Simulation summary

When trigonal Pb3 S1 Se1 Te1 (11-20) (space group P3m1, no. 156) (t_film = 8.6 Å) is calculated with DFT (LDA), the ionization potential is 4.9 eV.